Crystal, Case, Functional, Remark, Result
adsorbed CH2NC on Mo(110), -, RPBE//rev-vdW-DF2, the same calculation in rev-vdW-DF2 missed its lab check, "E_form (ref. CH4(g), NH3(g), H2(g)) 2.98 eV"
flake-C10 adsorbed on Ru(0001), flake-C10: two fused rings of six bare carbon atoms, rev-vdW-DF2, this method missed its lab check, formation energy relative to CH4(g) and H2(g) 16.24 eV